Task: estimate the SOGGA result for a lutetium substitutional on europium (LuEu) (site 2 of 2) in Eu₂SiS₄ in P2₁/m (25% Lu doping) (remark: doubtful).
Answer: net spin magnetic moment per cell 20.69 μB and maximum spin magnetic moment on a single atom 6.600 μB